Task: estimate the r2SCAN+rVV10 result for monoclinic Cu16Cd7Sn8WTe16S16 [Cm, #8].
Answer: net magnetic moment μ 0.00 μ_B/atom